Relaxed structures from a DFT study of these cases, among others:
- the reaction HF(g) → HF(surface, split or whole) on a rearranged form of amorphous SiO2 with OH, after adsorbing 0.7 HF per nm²
- the removal of one surface atom as H2O(g) on a rearranged form of amorphous SiO2 with OH, after adsorbing 0.7 HF per nm²
- the reaction HF(g) → HF(surface, split or whole) on a rearranged form of amorphous SiO2 with OH, after adsorbing 1.4 HF per nm²
- the removal of one surface atom as H2O(g) on a rearranged form of amorphous SiO2 with OH, after adsorbing 1.4 HF per nm²
- the reaction HF(g) → HF(surface, split or whole) on a rearranged form of amorphous SiO2 with OH, after adsorbing 2.8 HF per nm²
- the removal of one surface atom as H2O(g) on a rearranged form of amorphous SiO2 with OH, after adsorbing 2.8 HF per nm²
- the reaction HF(g) → HF(surface, split or whole) on a rearranged form of amorphous SiO2 with OH, after adsorbing 4.1 HF per nm²
- the removal of one surface atom as SiF4(g) on a rearranged form of amorphous SiO2 with OH, after adsorbing 4.1 HF per nm²

They can include metastable forms and reference structures, such as a clean host or a free molecule. Learned potentials proposed many of the starting structures, and made any amorphous part.

The surface at one coverage (F6H18O60Si29), relaxed in r2SCAN+rVV10 with the first 34 atoms held:
113
Lattice="12.0481 0 0 -0.1842 12.0409 0 0 0 30" pbc="T T F"
H 6.495 8.504 2
H 1.397 2.37 2.221
H 5.891 4.253 2.189
H 11.44 11.547 2.236
O 0.269 11.591 2.618
O 0.771 2.226 2.933
O 8.161 3.645 3.092
H 10.633 4.226 3.212
Si 6.606 3.958 3.436
Si 6.571 8.685 3.449
Si 0.771 0.764 3.654
O 7.192 10.182 3.744
H 2.94 4.14 3.884
Si 9.444 3.98 4.027
O 5.941 2.668 4.147
O 7.549 7.546 4.092
O 5.076 8.57 4.086
O 2.237 0.405 4.21
O 6.488 5.182 4.481
O 9.145 0.083 4.704
O 11.695 0.874 4.784
O 9.067 5.368 4.81
O 3.884 10.753 4.875
O 9.703 2.679 4.951
Si 7.654 6.183 4.968
Si 7.948 10.878 5
Si 3.326 0.06 5.347
Si 10.2 1.178 5.301
Si 4.285 9.267 5.312
O 8.806 9.659 5.647
O 2.968 8.441 5.835
O 6.863 11.426 6.101
O 5.329 9.28 6.562
O 2.308 11.819 6.685
Si 2.855 4.249 5.334
O 4.449 1.173 5.649
Si 5.293 2.545 5.629
O 2.649 5.822 5.628
O 1.628 3.399 5.991
O 4.262 3.744 5.971
O 7.462 6.413 6.555
Si 2.946 7.028 6.633
O 6.504 2.624 6.689
O 10.244 1.081 6.915
Si 9.207 9.595 7.233
O 4.44 6.892 7.268
Si 1.124 3.224 7.532
O 10.684 10.181 7.498
O 11.553 3.269 7.596
O 9.148 8.058 7.717
Si 6.994 11.521 7.718
O 1.825 7.022 7.811
Si 5.148 8.25 7.827
O 8.898 3.159 7.863
Si 10.294 2.319 7.974
Si 7.426 2.487 8.007
Si 7.877 7.089 7.953
O 1.689 1.844 8.133
O 8.111 10.421 8.112
Si 2.093 0.286 8.156
O 7.704 0.913 8.233
O 1.743 4.433 8.396
O 5.566 11.313 8.443
O 6.584 7.929 8.464
O 0.649 11.472 8.638
H 0.366 8.456 8.845
O 4.152 8.855 8.943
Si 11.478 10.466 8.894
Si 1.707 5.917 9.014
O 3.329 0.059 9.166
O 8.27 6.081 9.152
O 6.652 3.117 9.271
O 10.491 1.729 9.453
O -0.051 9.046 9.484
O 0.269 6.164 9.706
Si 4.634 11.79 9.683
F 4.13 3.245 9.831
O 2.937 6.201 10.005
O 10.486 11.142 9.971
Si 5.518 2.676 10.336
O 5.425 1.062 10.393
Si 4.045 9.072 10.542
Si 10.394 0.574 10.58
H 3.247 5.634 10.732
Si 8.586 6.45 10.703
O 4.608 10.591 10.788
O 10.114 6.88 10.934
O 2.501 8.984 10.98
Si 11.65 6.479 11.134
H 6.725 7.705 11.2
O 8.963 0.624 11.311
O 7.702 7.668 11.269
O 5.01 8.075 11.383
H 8.273 11.813 11.45
F 8.317 5.117 11.516
F 11.531 0.93 11.612
H 7.743 9.599 11.567
H 6.473 10.483 11.639
H 4.686 7.199 11.691
O 7.433 10.501 11.74
O 5.766 3.332 11.779
F 11.699 5.158 12
O 0.423 7.585 11.958
H 4.911 4.766 12.137
Si 1.346 8.886 12.085
F 0.483 10.195 12.08
O 4.311 5.549 12.218
H 6.635 3.086 12.252
H 8.36 1.899 12.382
H 8.58 3.384 12.747
O 7.971 2.65 12.88
H 3.891 5.469 13.08
F 2.038 8.801 13.499

The surface at one coverage (F8H20O60Si29), relaxed in r2SCAN+rVV10 with the first 34 atoms held:
117
Lattice="12.0481 0 0 -0.1842 12.0409 0 0 0 30" pbc="T T F"
H 6.495 8.504 2
H 1.397 2.37 2.221
H 5.891 4.253 2.189
H 11.44 11.547 2.236
O 0.269 11.591 2.618
O 0.771 2.226 2.933
O 8.161 3.645 3.092
H 10.633 4.226 3.212
Si 6.606 3.958 3.436
Si 6.571 8.685 3.449
Si 0.771 0.764 3.654
O 7.192 10.182 3.744
H 2.94 4.14 3.884
Si 9.444 3.98 4.027
O 5.941 2.668 4.147
O 7.549 7.546 4.092
O 5.076 8.57 4.086
O 2.237 0.405 4.21
O 6.488 5.182 4.481
O 9.145 0.083 4.704
O 11.695 0.874 4.784
O 9.067 5.368 4.81
O 3.884 10.753 4.875
O 9.703 2.679 4.951
Si 7.654 6.183 4.968
Si 7.948 10.878 5
Si 3.326 0.06 5.347
Si 10.2 1.178 5.301
Si 4.285 9.267 5.312
O 8.806 9.659 5.647
O 2.968 8.441 5.835
O 6.863 11.426 6.101
O 5.329 9.28 6.562
O 2.308 11.819 6.685
Si 2.92 4.261 5.362
O 4.454 1.164 5.639
Si 5.322 2.519 5.636
O 2.844 5.844 5.644
O 4.315 3.729 5.986
O 1.706 3.467 6.118
O 7.374 6.418 6.544
O 6.54 2.592 6.682
Si 2.918 7.06 6.678
O 10.251 1.073 6.917
Si 9.153 9.553 7.241
Si 1.149 3.203 7.629
O 11.576 3.21 7.6
O 4.272 7.064 7.58
O 10.636 10.09 7.557
O 1.657 6.95 7.68
O 9.069 8.014 7.698
Si 7.002 11.539 7.713
O 8.9 3.164 7.882
Si 5.1 8.415 7.941
Si 10.286 2.31 7.979
Si 7.435 2.454 8.015
Si 7.774 7.077 7.954
O 8.065 10.384 8.126
Si 2.083 0.21 8.176
O 7.806 0.896 8.192
O 1.733 1.801 8.214
O 5.541 11.449 8.35
O 6.535 7.963 8.514
O 1.597 4.438 8.581
O 0.606 11.392 8.586
Si 11.442 10.411 8.919
Si 1.455 5.996 8.976
O 4.246 9.322 8.988
O 8.189 6.028 9.112
O 3.094 11.816 9.166
O 6.589 2.995 9.267
Si 4.419 10.905 9.375
O 10.455 1.758 9.484
O 0.006 6.361 9.592
O -0.136 9.023 9.599
O 10.488 11.181 9.986
O 2.599 6.322 10.069
Si 11.508 7.674 10.382
O 9.899 7.521 10.533
Si 10.735 0.635 10.596
Si 8.806 6.32 10.582
F 7.128 0.154 10.806
Si 6.497 2.939 10.884
O 4.862 11.026 10.902
F 4.845 7.106 11.141
F 0.139 0.908 11.154
O 9.478 5.025 11.25
H 7.828 10.693 11.164
F 5.927 4.351 11.299
H 8.863 9.54 11.268
O 5.512 1.803 11.435
H 8.938 4.197 11.373
Si 3.317 6.834 11.395
O 7.987 2.899 11.544
F 7.637 6.888 11.488
H 8.479 2.055 11.644
Si 5.717 0.208 11.805
O 9.674 0.782 11.809
O 8.313 10.131 11.796
O 0.138 7.772 11.857
H 1.727 8.228 12.021
O 2.719 8.224 11.972
H 9.075 11.997 12.113
H -0.038 6.959 12.415
H 10.87 5.158 12.475
F 3.206 5.705 12.486
H 6.324 8.032 12.611
H 7.075 9.379 12.746
F 4.38 0.201 12.83
O 11.589 5.516 13.029
H 3.556 9.29 12.961
F 6.46 11.782 13.041
H 0.212 4.83 13.087
O 6.373 8.822 13.165
H 4.114 10.753 13.349
H 5.187 9.399 13.372
O 4.166 9.781 13.572

The surface at one coverage (F8H20O60Si29), relaxed in r2SCAN+rVV10 with the first 34 atoms held:
117
Lattice="12.0481 0 0 -0.1842 12.0409 0 0 0 30" pbc="T T F"
H 6.495 8.504 2
H 1.397 2.37 2.221
H 5.891 4.253 2.189
H 11.44 11.547 2.236
O 0.269 11.591 2.618
O 0.771 2.226 2.933
O 8.161 3.645 3.092
H 10.633 4.226 3.212
Si 6.606 3.958 3.436
Si 6.571 8.685 3.449
Si 0.771 0.764 3.654
O 7.192 10.182 3.744
H 2.94 4.14 3.884
Si 9.444 3.98 4.027
O 5.941 2.668 4.147
O 7.549 7.546 4.092
O 5.076 8.57 4.086
O 2.237 0.405 4.21
O 6.488 5.182 4.481
O 9.145 0.083 4.704
O 11.695 0.874 4.784
O 9.067 5.368 4.81
O 3.884 10.753 4.875
O 9.703 2.679 4.951
Si 7.654 6.183 4.968
Si 7.948 10.878 5
Si 3.326 0.06 5.347
Si 10.2 1.178 5.301
Si 4.285 9.267 5.312
O 8.806 9.659 5.647
O 2.968 8.441 5.835
O 6.863 11.426 6.101
O 5.329 9.28 6.562
O 2.308 11.819 6.685
Si 2.856 4.258 5.326
O 4.445 1.175 5.643
Si 5.283 2.548 5.624
O 2.65 5.825 5.63
O 1.63 3.39 5.955
O 4.257 3.749 5.97
O 7.467 6.438 6.543
Si 2.954 7.029 6.639
O 6.474 2.617 6.702
O 10.239 1.092 6.917
Si 9.205 9.589 7.236
O 4.449 6.89 7.272
Si 1.064 3.227 7.47
O 11.498 3.339 7.472
O 10.678 10.187 7.517
O 9.161 8.061 7.729
Si 6.978 11.534 7.717
O 8.869 3.174 7.819
O 1.848 7.005 7.825
Si 5.173 8.242 7.83
Si 10.28 2.377 7.924
Si 7.414 2.497 8.002
Si 7.903 7.061 7.968
Si 2.072 0.299 8.142
O 1.535 1.817 8.083
O 8.1 10.426 8.12
O 7.7 0.921 8.24
O 1.676 4.416 8.363
O 6.609 7.918 8.456
O 5.564 11.33 8.468
O 0.722 11.382 8.67
Si 11.479 10.465 8.909
Si 1.663 5.892 9.005
H -0.053 8.287 9.027
O 4.201 8.841 8.969
O 3.349 0.227 9.115
O 8.327 5.975 9.061
O 6.664 3.133 9.283
O 10.554 1.837 9.412
O 11.878 9.057 9.595
O 0.241 6.241 9.692
Si 4.606 11.838 9.686
F 4.164 3.353 9.885
O 10.515 11.251 9.947
H 3.443 5.213 10.139
O 2.845 5.969 10.109
H 7.893 10.228 10.199
O 5.421 1.103 10.401
Si 5.538 2.702 10.354
Si 10.47 0.691 10.536
F 9.402 4.547 10.644
Si 4.155 9.081 10.573
Si 8.702 6.121 10.666
F 8.014 7.654 10.793
O 4.461 10.664 10.776
O 2.665 8.758 11.098
O 7.719 10.538 11.1
Si 11.714 6.361 11.204
O 10.162 6.758 11.173
H 6.153 8.208 11.198
H 8.297 11.886 11.223
O 9.034 0.729 11.282
O 5.199 8.129 11.368
F 11.601 1.025 11.579
H 8.385 10.032 11.645
H 8.838 3.598 11.698
F 7.633 5.566 11.741
O 5.886 3.261 11.826
H 8.602 1.987 11.944
F 11.954 4.989 11.939
H 4.99 6.392 12.043
O 0.503 7.467 12.025
H 9.802 8.489 11.995
H 5.503 4.159 12.079
H 7.396 3.104 12.225
Si 1.502 8.702 12.192
F 0.673 10.046 12.18
O 8.392 2.931 12.308
H 10.535 9.796 12.307
O 4.756 5.507 12.38
O 9.691 9.348 12.432
H 3.819 5.544 12.588
F 2.156 8.594 13.617
